{"formula": "zinc-blende indium phosphide", "sg": "F4̄3m", "xc": "SevenNet-0 (machine-learned potential)", "G_Hill [GPa]": 31.05, "Young's modulus (Voigt–Reuss–Hill average) [GPa]": 79.12, "elastic stiffness coefficient c11 [GPa]": 94.87, "elastic stiffness coefficient c12 [GPa]": 40.17, "elastic stiffness coefficient c44 [GPa]": 33.79, "VRH Poisson's ratio": 0.274, "measured": "shear modulus 34 GPa, Young's modulus 86 GPa, C11 101.1 GPa (298 K), C12 57.6 GPa (cubic ZnS structure), C44 46 GPa (cubic ZnS structure), Poisson's ratio 0.369 (zincblende, 300 K, stress and strain within {111} plane; derived from measured elastic constants, ultrasonic wave velocity)"}
{"formula": "O₆Sn₂TiZr", "sg": "R3m", "xc": "MACE-MPA-0 (machine-learned potential)", "G_Hill [GPa]": 20.03, "Young's modulus (Voigt–Reuss–Hill average) [GPa]": 56.23, "relative energy E_rel (reference: P4/mmm structure) [meV atom⁻¹]": -124.6, "VRH Poisson's ratio": 0.404, "longitudinal wave velocity of the polycrystalline aggregate [km/s]": 4.762, "polycrystalline shear wave velocity [km/s]": 1.914}
{"formula": "SiSn", "sg": "P63mc", "xc": "GFN1-xTB (tight binding)", "G_Hill [GPa]": 22.48, "Young's modulus (Voigt–Reuss–Hill average) [GPa]": 60.32, "elastic stiffness coefficient c11 [GPa]": 92.62, "elastic stiffness coefficient c12 [GPa]": 51.53, "elastic stiffness coefficient c13 [GPa]": 40.67, "elastic stiffness coefficient c33 [GPa]": 122.3}
{"formula": "ordered Ge₀.₁Sn₀.₉", "sg": "R3m", "xc": "MACE-MPA-0 (machine-learned potential)", "G_Hill [GPa]": 10.82, "Young's modulus (Voigt–Reuss–Hill average) [GPa]": 29.57, "elastic stiffness coefficient c11 [GPa]": 52.39, "elastic stiffness coefficient c12 [GPa]": 30.09, "elastic stiffness coefficient c13 [GPa]": 27.63, "elastic stiffness coefficient c33 [GPa]": 54.53}
{"formula": "Ir₂Ni₃RuSi₃", "sg": "Amm2", "xc": "SevenNet-l3i5 (machine-learned potential)", "G_Hill [GPa]": 65.94, "Young's modulus (Voigt–Reuss–Hill average) [GPa]": 181.7}
{"formula": "YNbO₄ (yttrium niobate)", "sg": "Cmmm", "xc": "MACE-MPA-0 (machine-learned potential)", "G_Hill [GPa]": 68.54, "Young's modulus (Voigt–Reuss–Hill average) [GPa]": 180.0}
{"formula": "BiO₆Pb₂Ta", "sg": "R3̄", "xc": "GGA-PBE", "G_Hill [GPa]": 42.21, "Young's modulus (Voigt–Reuss–Hill average) [GPa]": 111.5, "elastic stiffness coefficient c11 [GPa]": 168.0, "elastic stiffness coefficient c12 [GPa]": 94.31, "elastic stiffness coefficient c13 [GPa]": 68.90}
{"formula": "Fe₂HfO₆Sr", "sg": "R3", "xc": "MACE-MPA-0 (machine-learned potential)", "G_Hill [GPa]": 56.09, "Young's modulus (Voigt–Reuss–Hill average) [GPa]": 148.2, "elastic stiffness coefficient c11 [GPa]": 252.0, "elastic stiffness coefficient c12 [GPa]": 120.9, "elastic stiffness coefficient c13 [GPa]": 84.86, "elastic stiffness coefficient c33 [GPa]": 183.6}
{"formula": "TiF₂ (titanium difluoride)", "sg": "Fm3̄m", "xc": "SevenNet-l3i5 (machine-learned potential)", "G_Hill [GPa]": 40.51, "Young's modulus (Voigt–Reuss–Hill average) [GPa]": 110.0, "VRH Poisson's ratio": 0.358, "longitudinal wave velocity of the polycrystalline aggregate [km/s]": 6.690, "polycrystalline shear wave velocity [km/s]": 3.150, "elastic-constant Debye temperature TD [K]": 465.7}
{"formula": "In₃P₂Sb", "sg": "I4̄m2", "xc": "GGA-PBEsol", "remark": "doubtful", "G_Hill [GPa]": 24.79, "Young's modulus (Voigt–Reuss–Hill average) [GPa]": 64.89, "elastic stiffness coefficient c11 [GPa]": 93.01, "elastic stiffness coefficient c12 [GPa]": 32.72, "elastic stiffness coefficient c13 [GPa]": 44.58, "elastic stiffness coefficient c33 [GPa]": 79.11}
{"formula": "AsP", "sg": "Cmc21", "xc": "LDA", "G_Hill [GPa]": 26.85, "Young's modulus (Voigt–Reuss–Hill average) [GPa]": 67.50, "VRH Poisson's ratio": 0.257}
{"formula": "Cd₂Hf", "sg": "Fd3̄m", "case": "fixed HfZn₂ cell", "xc": "CHGNet 0.3.0 (machine-learned potential)", "G_Hill [GPa]": 92.97, "Young's modulus (Voigt–Reuss–Hill average) [GPa]": 248.4, "elastic stiffness coefficient c11 [GPa]": 343.6, "elastic stiffness coefficient c12 [GPa]": 206.5, "elastic stiffness coefficient c44 [GPa]": 114.1, "VRH Poisson's ratio": 0.336}